Simulation summary

With r2SCAN+rVV10, we obtain for WRu2In (Fm-3m, No. 225) (remark: doubtful: it includes the strain energy of another functional's geometry) a ΔEf of 0.09 eV/atom.

With PET-MAD-S 1.6 (machine-learned potential), we obtain for ordered Cd0.75Mg0.25Se0.5S0.5 (R3m, No. 160) (SL with (m, n) = (4, 4)) a ΔEf of -0.98 eV/atom.

Calculations on Nb2Co2In (P4/mbm, No. 127) with N12 yield a DOS near EF (about ±0.4 eV) of 0.727 states/eV per atom.

With PBEsol+D3(BJ), we obtain for an atomically thin sheet of SrH2S2 (parallel bilayer, H-on-S stacking) a valence band maximum below the vacuum level of 5.22 eV.

With DFT-r2SCAN, we obtain for La2CoNiCu2Si4 (P4mm) (1 + 1 superlattice) a ΔEf of -0.65 eV/atom.

Calculations on an atomically thin sheet of PbAt2 (2L, θ = 180°, At atop Pb) with r2SCAN+rVV10+SOC yield a bilayer binding energy of 0.220 J/m^2.

Calculations on Rh2Ag (P-3m1) with DFT-PBEsol yield a C33 of 342.3 GPa, a C44 of 64.08 GPa, a νH of 0.313, a polycrystalline longitudinal sound velocity of 5.284 km/s, a S-wave velocity of the polycrystalline material of 2.757 km/s and a Debye temperature ΘD from the average sound velocity of 376.8 K.

Calculations on CrMoAs4 (P-3m1, No. 164) (SL with (m, n) = (2, 2)) with DFT-r2SCAN yield a mean atomic volume of 18.2 Å^3/atom.